Q: What does r2SCAN+rVV10 give for a (010)-oriented Ba₃Sb₄O surface (P2₁/c, monoclinic) (terminated by BaSb over 2 Sb, from the bulk band edges)?
A: The ionization potential is 3.35 eV.

Task: estimate the r2SCAN+rVV10 result for a (001)-oriented RbBiSiS₄ surface (P2₁/c, monoclinic) (terminated by Rb over S, from the bulk band edges).
Answer: ionization potential 4.16 eV

Task: estimate the r2SCAN+rVV10 result for a (001)-oriented Ag₂In₂Te₃S surface (C2, monoclinic) (terminated by Te over In, from the bulk band edges).
Answer: ionization potential 5.38 eV

Task: estimate the r2SCAN+rVV10 result for a (100)-oriented CsCuUSe₃ surface (Cmcm, orthorhombic) (terminated by CsCuUSe₃ over CsCuUSe₃, from the bulk band edges).
Answer: ionization potential 4.08 eV

Task: estimate the r2SCAN meta-GGA result for a (101)-oriented chalcopyrite AgGaSe₂ surface (terminated by Se over Ga, from the bulk band edges).
Answer: ionization potential 5.71 eV

Q: What does HSE06 hybrid DFT give for a (001)-oriented Ag₃SbF₁₂ surface (P1̄, triclinic) (terminated by a half-occupied layer of F over F and 2 F, from the bulk band edges)?
A: The ionization potential is 10.08 eV.

Q: What does HSE06 hybrid DFT give for a (011̄2)-oriented Ba₃NiNb₂O₉ surface (P3̄m1, trigonal) (terminated by a half-occupied layer of O over Ba, from the bulk band edges)?
A: The ionization potential is 6.32 eV.

Task: estimate the r2SCAN meta-GGA result for a (010)-oriented wurtz-stannite Ag₂CdGeS₄ surface (terminated by Ag₂S₂ over GeS, from the bulk band edges).
Answer: ionization potential 5.68 eV